DFT results

amorphous GaZnO_x (Ga/Zn = 2/1), O atom (neighbours Zn at 1.81 Å (which has 4 O), Zn at 1.84 Å (4 O), Zn at 1.91 Å (5 O)), defect-free, quenched sample 2, 1 eV broadening, energy scale calibrated to ZnO's measured peak / LAK with a full core hole on r2SCAN geometries (remark: not checked against measurements; a learned potential made the glass) / X-ray absorption cross-section σ at O K-edge peak 1 of 4 0.73 Mb / σ_abs at O K-edge peak 2 of 4 0.69 Mb / O K-edge absorption cross section at the 3rd of 4 peaks 0.65 Mb / σ_peak (O K-edge, peak 4 of 4) 0.59 Mb
BP (F-43m, no. 216), interstitial Na atom at a coherent twin interface on the (111) plane, a rotation twin, charge +1 / PBEsol on rescaled r2SCAN geometries (VASP) (remark: not checked against measurements; uncertain by about 0.005 eV from the potential step across the fault) / minimum segregation energy over sites in the planar fault, for the side of the polar fault on which the defect has the lower energy, negative if bound to the fault -0.969 eV
hydroxylated m-HfO2(-111) with terminal and bridging OH coverages of 2.3 and 2.3 nm⁻², surface Hf atom (bonded to 6 O, and to N of the adsorbate; 1.5 Å below the adsorbate-free surface's top heavy atom) beside the adsorbed product of the step O-H* + SiH2(NEt2)2 → O-SiH2(NEt2)* + HNEt2, coverage 0.76 per nm² / r2SCAN ΔSCF on r2SCAN+rVV10 geometries (remark: its lab check passed, but had no case like this; the product may have lower forms; less sure for a transition metal in a compound) / EB(Hf 4f7/2) − EB(substrate Hf 4f7/2) 0.20 eV / initial-state term of ΔEB(Hf 4f7/2) relative to the substrate line 0.18 eV / final-state term of ΔEB(Hf 4f7/2) relative to the substrate peak 0.02 eV
(CH3)2NNH2(a) → N(CH3)2(a) + NH2(a) on Ir(111) precovered with 7.8 × 10¹⁴ NH/cm², 1.03 nm² cell / RPBE//rev-vdW-DF2 (remark: the layer has a lower arrangement that the search missed; any barrier to entering the layer is left out) / saddle-point energy with respect to the gaseous reactant 1.72 eV